ωB97M-V/SMD//B3LYP-D4 run on intermediate in the aqueous cleavage of the Ge-O bond of GeH(SiH3)2-OH (a cluster model of SiGe) by HF with H3O⁺, 3 further explicit waters, etchant at 1 mol/L, its parts already together, associative path; at this point: adduct finished: Ge-O Wiberg bond order (bond to the leaving group) = 0.16, intrinsic atomic orbital charge on the central Ge = 0.51 e, intrinsic atomic orbital charge on the leaving O = -0.76 e, Ge-F Wiberg bond order (new bond) = 0.47